DFT results

[r²SCAN] amorphous InGaZnO4 quenched at 3 K/ps, O atom (neighbours Ga at 1.81 Å (which has 4 O), Zn at 1.95 Å (4 O), In at 2.19 Å (6 O); H at 2.20 Å; 2.2 Å from the defect) at interstitial H (charge 0; as H on metal; nearest metals Zn at 1.7 Å, Ga at 2.1 Å, Zn at 2.8 Å, Ga at 3.2 Å and In at 3.4 Å) (remark: a learned potential made the glass; this form is never the stable one in HSE06): ¹⁷O a_iso = -33.8 MHz, principal value of A(¹⁷O) with the smallest magnitude = -16.3 MHz, oxygen-17 principal hyperfine parameter A of intermediate magnitude = -16.5 MHz, largest-magnitude principal value of the ¹⁷O hyperfine tensor = -68.5 MHz